LaPd3Si2 (space group C2/m) by r²SCAN => E_form -0.90 eV/atom
Ag2Cl8KMo (space group P-1, no. 2) by r2SCAN+U+rVV10 => mean atoms-in-molecules (AIM) charge on K 0.89 e, mean atoms-in-molecules (AIM) charge on Ag 0.72 e, mean atoms-in-molecules (AIM) charge on Mo 2.00 e, mean atoms-in-molecules (AIM) charge on Cl -0.54 e